First-principles data

HSE06@PBE run on ordered Ga₀.₅Al₀.₅N (P3m1, No. 156) finished: calculated lowest direct bandgap = 3.866 eV
MACE-MPA-0 (machine-learned potential) run on Sr₂BiTaO₆ (Amm2, No. 38) finished: Voigt–Reuss–Hill shear modulus = 10.87 GPa, Hill-averaged Young's modulus = 29.96 GPa, Poisson's ratio (Voigt–Reuss–Hill average) = 0.378, polycrystalline longitudinal sound velocity = 3.504 km/s, isotropic aggregate V_S = 1.552 km/s, Debye temperature (elastic) = 180.0 K
HSE03 run on scandium(III) chloride (P6₃/m, No. 176) finished: calculated electronic band gap = 4.34 eV
r²SCAN run on ceria (cerium dioxide) finished: lowest zone-centre optic mode frequency (negative when imaginary) = 270.9 cm-1
r²SCAN run on Al₆O (R3̄m, No. 166) finished: crystallographic density D_x = 1.966 g/cc, average nearest-neighbour interatomic distance = 2.120 Å, a-axis length = 7.373 Å, c-axis length = 19.14 Å, average distance from the Al site to its first coordination shell = 2.539 Å
rSCAN run on MnFePt₃Ni₃ (P4mm, No. 99) finished: magnetic moment = 1.30 Bohr magnetons per atom
GGA-PBEsol run on ordered Sc₀.₇₅In₀.₂₅N (R3̄m, No. 166) finished: a-axis length = 3.207 Å, c-axis length = 31.10 Å, crystallographic density D_x = 5.499 g/cc, average nearest-neighbour interatomic distance = 2.246 Å, smallest first-neighbour distance of nitrogen = 2.226 Å, d_max from N to its first coordination shell = 2.305 Å
PBE+D3(BJ) run on ScTaSe₂Te₂ (P3m1, No. 156), -1% [112̄0] uniaxial strain finished: strain energy per atom = 0.727 meV/atom, uniaxial stress (+ tensile, − compressive) = -0.803 GPa
GGA-PBEsol run on MnFe2 (C2/m) (remark: doubtful) finished: ΔH_f = 0.01 eV/atom
GGA-PBEsol run on ordered Hf₀.₅Zr₀.₅O₂ (P4̄m2, No. 115), -0.8% [110] uniaxial strain finished: strain energy per atom = 1.071 meV/atom, uniaxial stress (+ tensile, − compressive) = -3.600 GPa
GGA-PBE run on iridium dioxide (P4₂/mnm, No. 136), +2% [001] uniaxial strain finished: density of electronic states g(E) within roughly 0.2 eV on either side of the Fermi level = 0.522 states/eV per atom, uniaxial stress (+ tensile, − compressive) = 9.775 GPa
GGA-PBE run on Na₆CS (P6̄m2, No. 187) finished: average volume per atom = 22.0 Å³/atom
vdW-DF-cx run on rock-salt RbH (Fm-3m), -0.75% biaxial strain in the (001) plane (remark: without LO-TO splitting) finished: highest phonon wavenumber at q = 0 (without LO–TO splitting) = 452 cm-1
PBEsol+D3(BJ) run on AlB₃N₄ (Imm2, No. 44), under an applied pressure of 6 GPa finished: calculated lowest direct bandgap = 2.289 eV
HSE run on In2TeSe, sheet, -2% uniaxial strain in its plane, at right angles to a shortest lattice vector (remark: doubtful) finished: ionization potential (IP) = 5.59 eV
GGA-PBEsol run on Fe2Co2Ni (R3m) finished: density of electronic states g(E) within roughly 0.2 eV on either side of the Fermi level = 1.080 states/eV per atom, degree of spin polarisation around E_F = -39.28 %, largest atomic spin magnetic moment = 2.426 μB